DFT results

Task: estimate the r2SCAN result for Li2MgHfS4 (space group I-4, No. 82).
Answer: density 3.18 g/cm³, energy above competing phases 117 meV/atom and cohesive energy 4.49 eV/atom